Calculated properties

* Langmuir–Hinshelwood step Al(CH3)3* + RuCl4* → Al(CH3)3Cl* + RuCl3* on Ru(0001): RPBE//rev-vdW-DF2 (remark: this method puts whole depositions too far uphill; a bond is so stretched that an adsorbate may be little more than its pieces) reaction energy (each species adsorbed separately) -0.44 eV
* HCHO(a) → HCO(a) + H(a) on the Mo(111) facet: rev-vdW-DF2 (remark: not checked against measurements) reaction energy (each species adsorbed separately) 0.05 eV
* amorphous SiO<sub>2</sub> with 4.1×10¹⁴ OH/cm², reaction CH3O3S* + H* → MeSO3H at a full inhibitor layer of methanesulfonic acid (bound by MeSO3H + OH* → CH3SO3* + H2O; 3.4 per nm²), surface cell area 1.45 nm²: r2SCAN+rVV10 (remark: this method missed its lab check on layers' densities and losses; one patch of a glass that a learned potential made; the slab has a lower form) reaction energy (to the separated products) 2.17 eV
* clean W(110) surface, reaction Et2S2 → C2H5S* + C2H5S* (Et2S2 = diethyl disulfide), surface cell area 1.13 nm²: r2SCAN+rVV10 (remark: not checked against measurements) reaction energy (from the separated reactants to the adsorbed products, with the surface annealed) -5.51 eV
* reaction of adsorbed Si<sub>3</sub>H<sub>8</sub> with adsorbed F to form adsorbed SiH<sub>3</sub>SiH<sub>2</sub>SiH<sub>2</sub> and adsorbed HF on the Si-terminated (112) surface of MoSi<sub>2</sub> in the tetragonal structure: rev-vdW-DF2 (remark: not checked against measurements) reaction energy (each species adsorbed separately) 0.82 eV